HISS gives H interstitial near the amorphous La2O3/amorphous SiO2 interface (1.6 Å deep in the a-La2O3 layer measured from interface 2, with bonds to 1 La and 1 O when charged +1, and to 3 La when charged -1) (remark: one site in one model; a metastable level in HSE06; the H stays a proton, with its electrons on the stack's own atoms; the same calculation in HSE06 missed its lab check) an E(+1/0) − EV, with EV of amorphous La2O3 of 4.70 eV and an E(0/-1) − EV, with EV of amorphous La2O3 of 2.74 eV.